Computed values

Calculations on Sc₂Ru₃Ir [R-3m, rhombohedral] with GGA-PBEsol yield a density of electronic states g(E) within roughly 0.4 eV on either side of the Fermi level of 0.967 states/eV per atom. With optPBE-vdW, we obtain for Ca₄TeSBr₂ [P2/m, monoclinic] a density of electronic states g(E) within roughly 0.4 eV on either side of the Fermi level of 0.511 states/eV per atom. Calculations on VMo3 [Immm] with WC yield a density of electronic states g(E) within roughly 0.4 eV on either side of the Fermi level of 0.563 states/eV per atom. Calculations on TaNb₂Au₆ [R-3m, rhombohedral] with BEEF-vdW yield a density of electronic states g(E) within roughly 0.4 eV on either side of the Fermi level of 0.404 states/eV per atom, a highest Gamma-point phonon wavenumber of the calculated cell of 170.8 cm⁻¹ and an enthalpy of mixing ΔH_mix from the P6/mmm end members NbAu₂ and TaAu₂ of -1.032 meV atom⁻¹. With HSE06, we obtain for TaRu₃Al₂ [P4/mmm, tetragonal] a density of electronic states g(E) within roughly 0.4 eV on either side of the Fermi level of 0.245 states/eV per atom. With r2SCAN+rVV10, we obtain for Sc₂AgF₈ [C2/m, monoclinic] a density of electronic states g(E) within roughly 0.4 eV on either side of the Fermi level of 0.208 states/eV per atom. Calculations on Ta₂Sn₂S₇Se [P3m1, trigonal] (+0.75% uniaxial strain along [11-20]) with rVV10 yield a density of electronic states g(E) within roughly 0.4 eV on either side of the Fermi level of 0.353 states/eV per atom, an E_strained − E_unstrained of 0.454 meV atom⁻¹ and a σ_uniaxial (tensile > 0) of 0.850 GPa. Calculations on ZrPdAuAl [Imm2] with HSE03 yield a density of electronic states g(E) within roughly 0.4 eV on either side of the Fermi level of 0.382 states/eV per atom.